First-principles data

## In₅IrZr [P4/mmm, no. 123], neutral vacant iridium site, 28 atoms per supercell
DFT (r2SCAN) results
average outward displacement of the defect's nearest neighbors: -0.085 angstrom
displacement d_max of the most displaced host atom: 0.085 angstrom

## Ag₂NaAsO₄ [I4̄2m, no. 121], (100) surface plane, 4.9 Å thin film
hybrid DFT (HSE06) results
ionization potential (IP): 5.8 eV

## Hg₆SeSTe₄ [Cm, no. 8]
hybrid DFT (HSE06) results
average volume per atom: 33 Å3/atom

## AgYCaS₃ [P2₁/m, no. 11]
DFT (PBEsol) results
directionally averaged hole effective mass (harmonic mean): 0.555 m0

## AlBN₂ [P4̄m2, no. 115]
HSE12s results
calculated lowest direct band-gap energy E_dir: 4.605 eV

## rhombohedral NbLiO₃ [R3c, no. 161], nickel-on-lithium substitution, substitution level 1/8
r2SCAN0 results
remark: doubtful: the k-mesh, or the interpolation on it, may be too coarse
calculated max. energy gap near E_F: 4.445 eV
expt.: undoped NbLiO3 (ferroelectric, R3c): optical gap = 3.78 eV (direct, optical absorption)

## PtTe [P4₂/mmc, no. 131], (101) surface plane, 6.8 Å thin film
DFT (PBEsol) results
electron work function: 5.0 eV

## MgCd3O4 [Cmmm], neutral Mg vacancy, 32-atom cell, from the pure elements
DFT (PBEsol) results
defect formation enthalpy ΔH_f: 6.6 eV

## Rh₆FeNb [P4/mmm, no. 123], nickel-on-iron substitution, substitution level 1/4
MACE-MPA-0 (machine-learned potential) results
ΔE_sub: 0.4 eV

## Mo₂Zr₂C₃ [P1̄, no. 2], chlorine-on-carbon substitution (next to 3 Mo and 3 Zr), substitution level 1/15
DFT (r2SCAN) results
cell length a: 3.233 angstrom
unit cell dimension b: 5.542 angstrom
unit-cell edge length c: 5.762 angstrom
mean dopant-site bond length (CN = 6): 2.437 angstrom
ΔV_atom/V_atom: 2.086 %

## ordered Na₀.₇₅Li₀.₂₅PoSeS [C222, no. 21]
hybrid DFT (HSE06) results
calculated energy band gap: 0.0 eV

## ZnKP [P6₃/mmc, no. 194], (112̄0) surface plane, 10.1 Å thin film
hybrid DFT (HSE06) results
γ_surf: 0.5 J m⁻²